Computed values

r2SCAN+rVV10 gives one Ag atom on free-standing monolayer 1H-MoS2 with two neighbouring S vacancies in the upper face (where it lands from above, in a periodic sheet of 79 atoms) a highest filled level relative to the vacuum (on the atom's side) of -5.14 eV and a lowest empty level relative to the vacuum (on the atom's side) of -4.76 eV.
HSE06+rVV10 on r2SCAN+rVV10 geometries predicts that one Ga atom on free-standing pristine monolayer 1H-MoTe2 (where it lands, in a periodic sheet of 63 atoms) has a highest filled level relative to the vacuum (on the atom's side) of -4.52 eV and a lowest empty level relative to the vacuum (on the atom's side) of -3.62 eV.
r2SCAN+rVV10 gives one Ti atom on a freestanding ML h-BN membrane with a tetra-vacancy (B site and its three nearest-neighbour sites empty) (where it lands, in a periodic sheet of 68 atoms) a highest filled level relative to the vacuum (on the atom's side) of -3.23 eV and a lowest empty level relative to the vacuum (on the atom's side) of -2.60 eV.
r2SCAN+rVV10 predicts that one Na atom on free-standing pristine monolayer InSe (where it lands, in a periodic sheet of 64 atoms) (remark: the spin state depends on the k-mesh) has a highest filled level relative to the vacuum (on the atom's side) of -3.63 eV and a lowest empty level relative to the vacuum (on the atom's side) of -3.57 eV.
HSE06+rVV10 on r2SCAN+rVV10 geometries gives K single atom on pristine 1H-phase WSe2 monolayer, free-standing (where it lands, in a periodic sheet of 81 atoms) (remark: the spin state depends on the k-mesh) a highest filled level relative to the vacuum (on the atom's side) of -2.78 eV and a lowest empty level relative to the vacuum (on the atom's side) of -2.54 eV.
HSE06+rVV10 on r2SCAN+rVV10 geometries predicts that one W atom on an ideal, vacancy-free InSe ML membrane (freestanding) (where it lands, in a periodic sheet of 64 atoms) has a highest filled level relative to the vacuum (on the atom's side) of -4.84 eV and a lowest empty level relative to the vacuum (on the atom's side) of -4.09 eV.
r2SCAN+rVV10 predicts that one Fe atom on a freestanding ML h-BN membrane with a tetra-vacancy (N site and its three nearest-neighbour sites empty) (where it lands, in a periodic sheet of 68 atoms) has a highest filled level relative to the vacuum (on the atom's side) of -5.85 eV and a lowest empty level relative to the vacuum (on the atom's side) of -4.93 eV.
r2SCAN+rVV10 predicts that single Fe atom on unsupported 1H-phase WSe2 monolayer with one W atom removed (where it lands from above, in a periodic sheet of 80 atoms) has a highest filled level relative to the vacuum (on the atom's side) of -4.89 eV and a lowest empty level relative to the vacuum (on the atom's side) of -4.51 eV.
r2SCAN+rVV10 gives one hafnium atom on a free-standing, defect-free hexagonal BN monolayer (where it lands, in a periodic sheet of 72 atoms) a highest filled level relative to the vacuum (on the atom's side) of -3.79 eV and a lowest empty level relative to the vacuum (on the atom's side) of -2.32 eV.
r2SCAN+rVV10 gives one Cd atom on an ideal, vacancy-free InSe ML membrane (freestanding) (where it lands, in a periodic sheet of 64 atoms) a highest filled level relative to the vacuum (on the atom's side) of -5.48 eV and a lowest empty level relative to the vacuum (on the atom's side) of -4.15 eV.
HSE06+rVV10 on r2SCAN+rVV10 geometries predicts that 1T-HfS2 monolayer, free-standing, with adjacent upper-face and lower-face S vacancies at minimum separation and one Ag atom (where it lands, in a periodic sheet of 46 atoms) has a highest filled level relative to the vacuum (on the atom's side) of -4.94 eV and a lowest empty level relative to the vacuum (on the atom's side) of -4.65 eV.
r2SCAN+rVV10 gives individual Li atom on a free-standing 1H-WSe2 monolayer in which O occupies one Se site of the upper Se plane (where it lands from above, in a periodic sheet of 81 atoms) (remark: the spin state depends on the k-mesh) a highest filled level relative to the vacuum (on the atom's side) of -3.50 eV and a lowest empty level relative to the vacuum (on the atom's side) of -3.41 eV.
HSE06+rVV10 on r2SCAN+rVV10 geometries predicts that one Pb atom on free-standing monolayer h-BN with a six-atom hole (one ring) whose 6 rim atoms each carry one H (where it lands, in a periodic sheet of 72 atoms) has a highest filled level relative to the vacuum (on the atom's side) of -4.08 eV and a lowest empty level relative to the vacuum (on the atom's side) of -2.19 eV.
r2SCAN+rVV10 gives one zirconium atom on an unsupported, defect-free hexagonal bilayer of SiO2 (where it lands, in a periodic sheet of 84 atoms) a highest filled level relative to the vacuum (on the atom's side) of -2.65 eV and a lowest empty level relative to the vacuum (on the atom's side) of -2.34 eV.
r2SCAN+rVV10 predicts that one Ru atom on a free-standing 1H-WS2 sheet missing one complete WS_6 trigonal prism (where it lands, in a periodic sheet of 74 atoms) has a highest filled level relative to the vacuum (on the atom's side) of -5.68 eV and a lowest empty level relative to the vacuum (on the atom's side) of -5.41 eV.
HSE06+rVV10 on r2SCAN+rVV10 geometries predicts that 1T-HfS2 monolayer, free-standing, with adjacent upper-face and lower-face S vacancies at minimum separation and one Au atom (where it lands, in a periodic sheet of 46 atoms) has a highest filled level relative to the vacuum (on the atom's side) of -5.00 eV and a lowest empty level relative to the vacuum (on the atom's side) of -4.70 eV.